Calculated properties

Within r2SCAN on HSE06 geometries, the complex formed by a calcium-for-hafnium substitution and a nitrogen-for-oxygen substitution (Ca_Hf–N_O) in monoclinic HfO₂ (space group P2₁/c) (charge +1, spin 1, on the O site with 3 Hf at a mean 2.08 Å, about C1 symmetry, nucleus: O with 1 N at 1.26 Å, 2 Hf at 2.30 to 2.36 Å and 1 Ca at 2.43 Å, 1.26 Å from the atom with the most spin) is found to have a ¹⁷O NQCC of -8.55 MHz and a Voronoi spin population of the atom of 0.451 electrons.